Computed values

* NH2/TaC(100) adsorption system with a bare substrate, non-dissociative adsorption, θ = 0.78 nm⁻²: vdW-DF2 shortest bond from adsorbate N to surface Ta 2.03 Å